gas-phase reaction InCl2(dmp) → InCl2 + dmp, dmp: 3-dimethylaminopropyl by a collision-limit estimate on ωB97M-V//PBE0-D3(BJ) (remark: not checked against measurements) => log10(k∞,max/s⁻¹) at 200 °C -17.6, log10(k∞,max/s⁻¹) at 300 °C -10.8, log10(k∞,max/s⁻¹) at 400 °C -6.1